Task: estimate the r2SCAN result for an O atom occupying a N lattice site in alpha-Zr2N2S (on 1 of 12 sublattice sites).
Answer: lattice parameter a 3.624 Å, cell parameter along the c axis 6.425 Å, doped-site bond distance d_avg, averaged over the 4 nearest neighbours 2.188 Å and per-atom volume change ΔV/V_0 0.066 %

Q: What does DSH give for scheelite HfGeO4?
A: The computed maximum gap around the Fermi energy is 7.454 eV and the computed HOMO-LUMO energy gap ΔE_HL is 7.454 eV.

Task: estimate the r2SCAN result for a neutral Zn interstitial in tetragonal Hg2Zn3S4Se in I-4m2 (30-atom host supercell, chemical potentials taken from the elemental phases).
Answer: defect formation enthalpy ΔH_f 1.7 eV

Q: What does r2SCAN+rVV10 give for the (001) surface plane of tetragonal ZrTa2C3 in I4/mmm (film thickness 6.8 Å)?
A: The work function is 3.6 eV.

Task: estimate the r2SCAN+rVV10 result for P substituting for Te (site 1 of 2) in Be4SeTe3 in P-4m2 (1 in 24) (remark: doubtful: it includes the strain energy of another functional's geometry).
Answer: energy of substitution 1.0 eV

Q: What does PBEsol give for the (110) surface plane of orthorhombic CdZnTe2 in Pmc2_1 (film thickness 7.7 Å)?
A: The ionization energy is 5.3 eV.

Task: estimate the PBEsol result for LaPdRh3Hg in R3m.
Answer: formation enthalpy -0.3 eV per atom

Q: What does PBEsol give for the (100) surface plane of tetragonal Y4N3 in I4/mmm (film thickness 12.2 Å)?
A: The work function is 2.4 eV.

Task: estimate the r2SCAN result for In3NPSb in Cm.
Answer: bulk modulus B 63 GPa

Q: What does OFR2 give for a neutral O interstitial in orthorhombic Y5Ni2Te in Fmmm (32-atom supercell)?
A: The near-Fermi-level density of states (DOS, window half-width ≈ 0.4 eV) is 0.909 states/eV per atom.

Q: What does r2SCAN give for the (001) surface plane of orthorhombic Sc5Rh6Ga in Immm (film thickness 20.0 Å)?
A: The mean NN distance is 2.672 Å, the separation of the film's two opposite outermost atomic planes is 18.13 Å and the shortest interatomic distance d_min is 2.573 Å.

Q: What does EAM (force field) give for the (110) surface plane of tetragonal ZrAg5 in P4/mmm (film thickness 8.3 Å)?
A: The surface formation energy is 1.1 J/m2.